[HSE06 ΔSCF on r²SCAN+rVV10 geometries] α-cristobalite SiO2(101) with 2.4 OSiMe3 and 2.4 OH per nm², surface C atom (bonded to 3 H, and to C of the adsorbate; 0.2 Å below the adsorbate-free surface's top heavy atom) beside reacted acetic acid (turned into C3H7O2 (with CH3 from the slab, on Si)), coverage 0.61 per nm² (remark: its lab check passed, but had no case like this; one of several forms of this termination; other products may be lower): carbon 1s ionisation energy referred to the adsorbate-free surface's vacuum level after calibration against a single measured line = 289.78 eV